α-Ga2O3 [R-3c], Mn on Ga's site, charge +1, 3 unpaired electrons, no free-carrier scattering, 1e20 defects/cm³, averaged over directions by r2SCAN + T-matrix and Boltzmann transport (remark: this method missed its lab check on dopants that give free carriers; leaves out scattering by the defect's spin or reorientation) => phonon thermal conductivity at room temperature with the defect's mass mismatch but unchanged force constants 16.3 W/mK